Calculations on F on O's site in AsO2 (Pnma) (site 4c at 0.41 0.25 0.44, in the growth that favours it most) with r2SCAN+rVV10 with HSE06 band edges (remark: further charges may be stable) yield an E<sub>f</sub>(q = +1, E<sub>F</sub> = E<sub>VBM</sub>) of -1.77 eV and an E<sub>f</sub>(q = -1, E<sub>F</sub> = E<sub>VBM</sub>) of 3.67 eV. Calculations on the Mg self-interstitial (Mg<sub>i</sub>) in Mg<sub>3</sub>TeO<sub>6</sub> (R-3, rhombohedral) (in the growth that favours it most) with r2SCAN with HSE06 band edges (remark: further charges may be stable) yield an E<sub>f</sub>(q = +2, E<sub>F</sub> = E<sub>VBM</sub>) of -2.70 eV, an E<sub>f</sub>(q = +1, E<sub>F</sub> = E<sub>VBM</sub>) of 1.46 eV and an E<sub>f</sub>(q = 0, E<sub>F</sub> = E<sub>VBM</sub>) of 5.62 eV.